First-principles data

CuBeAlWN$_4$ (space group I$\bar{4}$) by r2SCAN → shear modulus 92 GPa, Young's modulus 238 GPa